Relaxed structures from a DFT study of interstitial O near the interface of Al2O3 on cation-terminated In0.5Ga0.5As(001)

They can include metastable forms and reference structures, such as a clean host or a free molecule. Learned potentials proposed many of the starting structures, and made any amorphous part.

A periodic cell (Al116As96Ga56H4In56O197, charge -2), relaxed in HSE06:
525
Lattice="11.849 11.7451 0 -11.849 11.7451 0 0.4268 0.5867 31.418" pbc="T T T"
O -4.209 10.445 0.042
In -11.415 11.74 0.042
Ga -2.797 3.114 0.133
O 7.843 10.551 0.099
In 0.434 11.803 0.058
Ga -2.745 14.856 0.119
In -5.367 17.285 0.086
In -0.191 6.275 0.278
In -6.332 6.545 0.292
Ga 2.589 15.053 0.265
In -0.386 18.359 0.298
Ga -2.961 9.075 0.407
In 6.136 11.771 0.441
In -5.673 11.868 0.372
Ga -8.788 9.193 0.653
Ga 2.92 9.126 0.833
Ga 8.955 9.247 0.823
As 4.412 4.643 1.57
As -1.632 4.66 1.727
As -1.438 10.656 1.678
As -4.172 13.542 1.683
As 7.588 13.541 1.679
As -1.58 16.472 1.668
As 4.147 16.542 1.659
As -4.316 19.194 1.746
As 1.629 1.64 1.76
As -4.387 7.538 1.752
As 1.643 13.38 1.824
As 1.549 19.377 1.787
As 1.62 7.404 1.856
As -7.406 10.712 1.939
As 10.5 10.766 1.894
As 4.42 10.613 2
In 5.894 15.074 3.026
In 0.039 3.208 3.127
In -5.859 15.029 3.116
In 0.042 14.964 3.12
Ga -3.03 6.076 3.198
Ga 3.229 6.075 3.207
In 0.017 9.094 3.15
Ga -2.784 12.047 3.156
Ga 8.984 12.127 3.237
In 6.012 8.959 3.268
In -5.815 9.1 3.261
Ga -8.806 12.131 3.339
Ga -2.945 17.836 3.257
Ga 2.943 17.932 3.267
In 0.075 20.909 3.326
Ga 2.991 12.079 3.385
As 1.717 4.63 4.614
As -1.578 7.587 4.618
As 7.62 10.543 4.641
As -1.541 1.836 4.73
As -4.369 4.645 4.687
As -7.508 7.683 4.701
As 1.634 10.499 4.719
As -4.195 10.593 4.664
As -7.379 13.571 4.721
As -1.531 13.553 4.689
As 4.435 13.584 4.683
As -4.277 16.38 4.733
As 1.609 16.412 4.687
As -1.543 19.353 4.694
As 4.38 7.614 4.774
As -10.15 10.602 4.776
In 0.089 6.138 6.04
In -5.906 6.184 6.131
Ga -2.883 9.081 6.119
In -5.811 12.027 6.138
In 0.055 12.039 6.123
In 6.01 12.029 6.097
In 0.048 0.324 6.166
Ga -2.939 3.247 6.173
Ga 3.04 3.231 6.165
In 6.01 6.141 6.182
Ga -8.812 9.125 6.221
Ga 3.007 9.094 6.204
Ga 8.956 9.094 6.151
Ga -2.893 14.952 6.194
Ga 3.023 14.99 6.155
In 0.054 17.9 6.166
As 1.671 1.766 7.644
As -1.519 4.717 7.592
As -4.272 7.632 7.604
As 1.636 7.592 7.618
As 7.594 7.634 7.645
As -1.528 10.558 7.609
As 4.407 10.585 7.616
As 10.317 10.568 7.628
As 1.663 13.495 7.615
As 7.577 13.482 7.635
As 4.382 16.454 7.633
As 1.654 19.374 7.647
As 4.399 4.689 7.65
As -7.418 10.589 7.652
As -4.251 13.482 7.667
As -1.527 16.433 7.656
In 0.056 3.238 9.081
Ga -2.882 6.175 9.062
Ga 3.025 6.154 9.088
In -5.847 9.092 9.102
In 0.052 9.084 9.072
In 5.98 9.104 9.091
Ga -8.807 12.044 9.104
Ga -2.876 12.007 9.106
Ga 3.036 12.039 9.084
Ga 8.956 12.025 9.102
In -5.847 14.972 9.108
In 0.076 14.955 9.1
In 5.99 14.978 9.081
Ga -2.883 17.911 9.105
Ga 3.027 17.907 9.1
In 0.051 20.843 9.098
As -4.242 4.709 10.544
As 1.647 10.56 10.54
As 1.645 4.714 10.564
As -1.517 7.611 10.573
As 4.404 7.604 10.565
As -4.242 10.54 10.583
As 7.591 10.549 10.573
As -10.197 10.568 10.559
As -7.443 13.511 10.583
As -1.506 13.477 10.585
As 4.4 13.512 10.561
As 10.334 13.495 10.572
As -4.246 16.449 10.578
As 1.653 16.455 10.569
As 4.416 19.345 10.575
As -1.513 19.358 10.592
Ga -2.871 3.252 12.013
Ga 3.019 3.252 12.004
Ga -2.89 9.053 12.041
Ga 2.994 9.064 11.976
Ga 8.944 9.061 12.038
In -5.804 12.061 12.024
In 6.033 12.069 12.017
Ga -2.862 14.984 12.025
Ga 3.027 14.99 12.003
Ga 3.004 20.806 11.982
In -5.807 6.164 12.063
In 0.079 6.168 12.078
In 6.027 6.172 12.065
In 0.084 12.008 12.067
In 11.923 12.025 12.061
In 0.087 17.907 12.085
As -7.449 10.528 13.372
As 4.388 10.533 13.366
As 1.645 1.83 13.488
As -1.495 4.67 13.55
As 4.407 4.684 13.491
As -1.532 10.504 13.511
As 10.305 10.516 13.497
As -4.222 13.558 13.503
As 1.652 13.567 13.489
As 7.617 13.57 13.49
As 4.417 16.422 13.487
As -4.199 7.593 13.586
As 1.657 7.658 13.559
As -1.487 16.407 13.554
As -4.214 19.343 13.584
As 1.665 19.401 13.56
Ga -8.778 12.036 14.766
Ga 3.071 12.033 14.78
In -5.853 9.155 14.894
In 5.973 9.157 14.892
Ga -2.85 12.053 14.917
Ga 8.979 12.057 14.902
Ga 3.059 17.878 14.948
Ga 3.049 6.139 14.952
In -5.879 14.963 14.992
In 5.972 14.965 15
In -0.046 20.766 15.049
In 0.079 3.24 15.091
Ga -2.831 6.082 15.088
In -0.04 9.014 15.07
In 0.095 14.982 15.094
Ga -2.836 17.825 15.073
As -10.262 10.726 16.219
As 1.593 10.72 16.242
As -4.373 10.758 16.333
As 7.44 10.778 16.314
As -7.319 13.234 16.329
As 4.524 13.244 16.343
As 4.494 7.59 16.395
As 4.515 19.327 16.382
As 1.768 4.706 16.5
As -1.453 13.358 16.504
As 10.368 13.366 16.492
As -4.212 16.297 16.531
As 7.628 16.309 16.542
As 1.773 16.458 16.501
As -1.444 7.449 16.698
As -1.462 19.207 16.669
Ga 2.887 9.069 17.441
Ga 2.897 20.808 17.39
Ga -3.068 9.111 17.544
Ga 8.751 9.122 17.496
Ga -8.759 14.654 17.642
Ga 3.098 14.674 17.658
In -5.436 6.468 17.831
In 6.41 6.456 17.801
In 0.41 0.522 18.023
Ga -2.959 14.582 18.011
Ga 8.867 14.589 18.012
In 0.434 12.262 18.054
O 1.536 19.746 18.136
O 1.528 8.006 18.193
In 0.515 6.186 18.324
In -5.72 12.144 18.277
In 6.097 12.151 18.294
In 0.481 17.945 18.297
O -4.453 8.17 18.428
O 7.383 8.166 18.394
O 1.64 2.132 18.599
O 1.666 13.87 18.615
O -3.946 13.228 18.928
O 7.857 13.252 18.928
O -7.481 15.081 18.948
H -2.214 3.738 19.026
O 4.361 15.096 18.978
H -2.204 15.49 19.024
O -9.002 10.015 19.068
O 2.826 10.023 19.12
O 8.765 10.164 19.116
O -3.05 10.143 19.177
O 3.413 6.015 19.54
O 3.459 17.803 19.55
Al 1.375 8.971 19.64
O -7.47 12.446 19.55
O 4.369 12.455 19.608
Al 1.383 20.729 19.571
O -6.083 10.255 19.686
O 5.753 10.256 19.678
O 0.792 16.372 19.747
O 0.78 4.636 19.788
Al 4.618 4.83 19.81
Al -4.593 9.305 19.8
Al 7.243 9.297 19.766
Al 4.633 16.594 19.829
O -5.745 17.57 19.79
O 6.126 17.585 19.823
O -0.316 21.081 19.823
O -0.324 9.334 19.901
O 11.662 11.768 19.933
O -0.137 11.758 19.973
Al 1.196 2.96 20.094
Al 10.216 10.634 20.125
Al -7.772 10.79 20.116
Al 1.22 14.714 20.098
Al -1.609 10.649 20.182
Al 4.071 10.797 20.157
O -0.047 18.684 20.427
O 0.003 6.974 20.523
Al -7.406 13.984 20.555
Al 4.412 13.999 20.605
Al 8.049 13.22 20.749
O -0.357 2.51 20.8
Al -3.755 13.201 20.753
O -0.316 14.245 20.823
O -5.499 13.93 20.882
O 6.313 13.953 20.904
O 2.291 20.059 20.927
Al 3.156 6.798 21.028
O 2.335 8.311 20.971
Al 3.173 18.582 21.037
O 2.661 2.922 21.096
O -2.197 12.238 21.136
O 9.596 12.222 21.099
O 2.661 14.705 21.128
O -4.591 8.224 21.234
O 7.229 8.195 21.193
Al 0.529 17.264 21.226
Al 0.524 5.516 21.276
Al -0.819 20.061 21.303
Al -5.583 6.723 21.396
Al 6.257 6.688 21.366
Al -0.795 8.352 21.399
O -7.025 15.742 21.381
O 4.819 15.78 21.413
O -2.236 21.248 21.383
O -2.211 9.595 21.516
O -3.212 14.829 21.493
O 8.614 14.836 21.5
Al 11.44 12.6 21.631
O -8.642 10.615 21.749
Al -0.361 12.6 21.666
O 3.25 10.621 21.809
Al -1.507 3.281 21.95
O -4.426 11.893 21.901
O 7.374 11.913 21.9
Al -1.487 15.024 21.943
Al -5.07 15.405 21.902
Al 6.757 15.426 21.924
O 2.19 5.645 22.024
O 4.617 6.89 22.005
O 2.175 17.416 21.979
O 4.63 18.728 22.028
O -7.459 12.892 22.095
O -0.831 4.902 22.241
O 4.353 12.929 22.179
O -0.81 16.643 22.208
O -10.574 12.663 22.338
O -4.839 17.154 22.341
O 1.315 12.675 22.41
O 7.013 17.175 22.36
Al 2.152 21.004 22.432
Al 3.13 4.049 22.467
O -1.926 7.393 22.487
Al 2.237 9.245 22.484
Al 3.142 15.875 22.479
O -1.908 19.103 22.459
Al -3.311 20.268 22.487
O 0.345 20.765 22.484
Al -3.323 8.56 22.572
O 0.418 9.049 22.556
Al -5.788 12.805 22.571
Al 6.031 12.823 22.609
Al -8.936 12.124 22.714
Al -2.797 11.428 22.824
Al 8.999 11.47 22.791
Al 2.928 12.099 22.855
O 10.874 11.409 22.992
O -0.911 11.431 23.052
O -0.788 2.266 23.218
O -0.772 14.052 23.247
O -5.256 14.403 23.341
O 6.576 14.418 23.358
Al -1.494 6.036 23.498
Al -1.483 17.745 23.475
O 1.642 3.718 23.605
O 2.979 8.099 23.636
O 8.572 9.929 23.65
O 1.685 15.514 23.648
O 2.856 19.835 23.592
O 4.235 4.704 23.725
O 4.232 16.601 23.716
Al 1.095 2.01 23.801
Al 3.87 6.527 23.817
O -3.296 9.94 23.763
Al 0.053 10.233 23.841
Al 1.12 13.822 23.81
O -4.195 19.391 23.823
Al -0.061 21.925 23.783
O -4.243 7.66 23.868
O -2.944 12.875 23.941
O 8.878 12.89 23.918
Al 3.876 18.39 23.867
Al -4.404 5.94 24.028
Al -4.436 17.678 24.019
O 1.757 22.081 23.996
O 1.896 10.346 24.064
O -2.792 5.114 24.219
O -8.968 13.054 24.223
O -2.797 16.855 24.208
O -5.632 12.172 24.324
O -0.012 6.382 24.396
O 6.222 12.171 24.36
O 2.862 13.074 24.369
O -0.031 18.069 24.445
Al -4.453 13.476 24.585
Al 7.382 13.487 24.59
Al 1.225 5.099 24.697
O 5.319 6.761 24.78
Al 1.27 16.854 24.79
Al 10.373 13.336 24.882
Al -1.475 13.396 24.908
O 5.21 18.616 24.972
Al 2.353 20.754 25.024
Al 8.216 8.896 25.095
Al 2.504 8.985 25.094
O 0.286 1.345 25.221
O 2.684 5.921 25.209
Al -3.699 8.888 25.209
O -0.734 9.548 25.243
O 0.307 13.203 25.243
O -4.939 16.514 25.237
O 6.866 16.573 25.245
O -0.849 21.224 25.184
Al -6.697 16.411 25.272
Al 5.083 16.594 25.316
O 2.714 17.68 25.336
O 6.39 9.509 25.41
O -2.313 7.521 25.527
O -5.492 9.524 25.577
O -2.35 19.216 25.568
O -1.561 3.263 25.741
Al -3.243 4.088 25.704
Al -0.358 7.782 25.689
Al -3.23 15.841 25.718
Al -0.428 19.47 25.696
Al -5.832 11.228 25.798
Al 6.081 11.202 25.844
Al -8.102 13.285 25.756
O -1.534 15.088 25.79
Al 5.461 8.108 25.941
Al 3.742 13.313 25.9
O -3.937 14.213 26.048
O -7.058 14.75 25.991
O 4.638 14.908 25.994
O -8.188 8.976 26.112
O 7.849 14.239 26.053
O 1.249 20.024 26.148
Al -6.524 8.192 26.217
O 1.34 8.319 26.186
O 3.811 8.763 26.226
O 9.733 12.169 26.215
O 1.037 4.361 26.287
O -2.037 12.199 26.262
O 1.109 16.069 26.368
O -7.319 11.867 26.46
O 4.603 11.875 26.517
O 8.631 9.624 26.693
Al -1.454 10.47 26.731
Al 10.305 10.451 26.686
O -9.496 13.639 26.741
O -3.094 9.618 26.782
Al 2.683 5.129 26.941
O 4.592 5.319 26.912
Al -10.964 12.68 26.873
Al 0.788 12.824 26.866
Al -0.369 3.56 27.035
Al -2.359 6.606 27.038
O -0.603 6.584 27.001
O 0.176 22.863 26.966
O 6.633 7.388 27.11
O -4.987 7.491 27.135
O 0.323 11.193 27.061
O -4.938 12.044 27.135
O 2.437 13.304 27.136
Al -0.369 15.421 27.114
Al 2.717 16.9 27.09
O 4.644 17.192 27.061
Al -2.407 18.331 27.092
O -0.638 18.287 27.072
O -2.99 4.993 27.214
O 6.953 12.022 27.187
Al -3.36 12.923 27.347
Al 8.494 12.943 27.313
O -3.074 16.718 27.286
Al 2.628 19.959 27.513
Al 2.672 8.104 27.594
Al -7.022 15.281 27.778
Al 4.953 15.476 27.777
O -0.189 2.002 27.885
O 2.013 6.448 27.92
O -0.275 13.819 27.889
O 2.055 18.288 28.035
O 4.475 19.679 28.039
Al 5.635 6.246 28.145
Al 7.702 8.755 28.053
O 3.091 3.867 28.162
Al -3.846 8.676 28.183
O -0.818 9.359 28.206
Al 5.886 18.095 28.174
O -0.996 21.205 28.23
Al -6.382 12.087 28.33
Al 5.444 12.179 28.336
O 3.184 15.606 28.266
Al 0.366 6.137 28.356
O 4.227 7.528 28.393
O 8.99 14.321 28.424
O 6.457 16.328 28.432
O -2.696 7.365 28.545
O 6.153 9.612 28.478
O -9.82 12.097 28.528
O -7.298 13.633 28.539
Al -9.131 13.831 28.518
O 4.962 13.889 28.477
O -2.974 14.311 28.531
O -5.572 16.183 28.476
Al 0.367 17.976 28.469
O -2.911 19.158 28.491
O -0.149 4.467 28.602
Al 0.471 10.432 28.614
Al 0.364 22.266 28.593
O 2.076 9.557 28.657
Al -3.8 15.857 28.734
Al 8.201 15.894 28.707
O -0.037 16.26 28.696
O 1.894 21.201 28.651
O -5.071 9.754 28.825
O -2.646 11.923 28.765
O 9.198 11.976 28.766
Al 3.124 13.76 28.772
O -7.33 10.651 28.981
O 3.768 11.938 29.129
Al -1.366 13.127 29.19
Al 10.469 13.172 29.179
Al -6.566 8.947 29.338
Al -8.993 10.801 29.293
Al 5.252 8.49 29.445
Al -1.483 8.323 29.54
O 8.487 9.439 29.54
Al -1.786 20.203 29.471
O -0.111 7.1 29.672
O -5.663 7.212 29.694
Al 3.124 10.491 29.749
Al -3.905 10.96 29.664
Al 8.049 11.089 29.749
O -0.09 11.773 29.687
O -5.244 12.259 29.734
O -0.347 18.922 29.703
O 6.183 6.989 29.775
O -2.897 9.432 29.798
O 11.589 11.759 29.801
O 6.523 12.017 29.811
O 1.756 13.887 29.93
O 1.767 2.455 30.038
Al 0.401 3.604 30.04
Al 0.616 15.246 30.025
O -3.253 4.612 30.313
O -3.532 16.41 30.44
O -1.011 2.625 30.585
O 4.242 9.362 30.574
O -0.981 14.399 30.553
H -7.71 15.494 30.615
H 4.144 15.073 30.758
O -7.17 8.807 31.035
O -9.415 10.898 31.005
O 1.244 4.784 31.058
O 1.429 16.378 31.086
O 2.194 10.782 31.212
O -1.369 20.526 31.205
Ga 2.778 3.707 31.335
O -1.127 8.535 31.322
